First-principles data

With PBE, we obtain for a Ni dopant on a Zn site in cubic Be4PdZn [F-43m, no. 216] (1-in-4 replacement) a density of states within about 0.4 eV of the Fermi energy of 0.182 states/eV per atom.
With revPBE, we obtain for an As dopant on a S site (next to 4 Cd and 2 Sn) in orthorhombic Cd3SnS4 [Cmmm, no. 65] (dopant: As, 6.25%) (remark: doubtful: the average over energy may be far from the value at the Fermi level itself, and can even change the other way) a density of states within about 0.4 eV of the Fermi energy of 0.155 states/eV per atom.
Calculations on an As dopant on a Se site (site 2 of 4) in hexagonal NbW3Se8 [P-6m2, no. 187] (1-in-24 replacement) with GFN1-xTB (tight binding) yield a density of states within about 0.4 eV of the Fermi energy of 0.476 states/eV per atom.
With PBEsol, we obtain for orthorhombic MnCoP [Pnma, no. 62] a density of states within about 0.4 eV of the Fermi energy of 0.538 states/eV per atom, a spin polarisation near the Fermi level of -14.76 % and a highest spin moment of any atom of 2.476 Bohr magnetons.
Calculations on a Hf dopant on a Ta site (6-fold site) in hexagonal Ta2VN3 [P-6, no. 174] (dopant: Hf, 16.7%) with r2SCAN yield a density of states within about 0.4 eV of the Fermi energy of 0.164 states/eV per atom.
With PBEsol, we obtain for a Ge dopant on an Al site (4-fold site) in tetragonal SrAl4 [I4/mmm, no. 139] (1-in-20 replacement) a density of states within about 0.4 eV of the Fermi energy of 0.297 states/eV per atom.
With r2SCAN, we obtain for Al3In [R-3m] (under -1.5% of biaxial strain in the (111) plane) (remark: doubtful) a density of states within about 0.4 eV of the Fermi energy of 0.402 states/eV per atom.
With WC, we obtain for rhombohedral Ga2Al5 [R-3m, no. 166] a density of states within about 0.4 eV of the Fermi energy of 0.407 states/eV per atom.
Calculations on Ga2AsSb [Cm] with AM05 yield a density of states within about 0.4 eV of the Fermi energy of 0.043 states/eV per atom.
Calculations on hexagonal BaSrPt10 [P6/mmm, no. 191] with rSCAN yield a density of states within about 0.4 eV of the Fermi energy of 0.673 states/eV per atom and a mixing energy relative to BaPt5 and SrPt5 in the P6/mmm structure of 4.167 meV per atom.
Calculations on a Zr dopant on a Ti site in hexagonal TiTaSi2 [P-6m2, no. 187] (dopant: Zr, 11.1%) with PBEsol yield a density of states within about 0.4 eV of the Fermi energy of 0.505 states/eV per atom.
Calculations on a neutral Ge-on-Hg antisite in cubic V6HgGe [Pm-3, no. 200] (32-atom simulation cell) with PBEsol (remark: doubtful) yield a density of states within about 0.4 eV of the Fermi energy of 1.276 states/eV per atom, a spin polarisation near the Fermi level of -1.41 % and a total magnetization of the cell of 1.048 Bohr magnetons.
Calculations on AlFeCoNi [I4/mmm] with revPBE yield a density of states within about 0.4 eV of the Fermi energy of 0.707 states/eV per atom, a spin polarisation near the Fermi level of -40.53 % and a highest spin moment of any atom of 2.807 Bohr magnetons.
Calculations on a Ta dopant on a Pa site in rock-salt protactinium nitride (1-in-27 replacement) with r2SCAN yield a density of states within about 0.4 eV of the Fermi energy of 0.653 states/eV per atom.
Calculations on rhombohedral CSi3 [R-3m, no. 166] with r2SCAN (remark: doubtful) yield a density of states within about 0.4 eV of the Fermi energy of 0.151 states/eV per atom.
Calculations on the (11-20) facet of NiAs-type chromium antimonide (8.0 Å thick film) with PBE yield a density of states within about 0.4 eV of the Fermi energy of 0.613 states/eV per atom, a spin polarisation near the Fermi level of 43.72 % and a highest spin moment of any atom of 3.246 Bohr magnetons.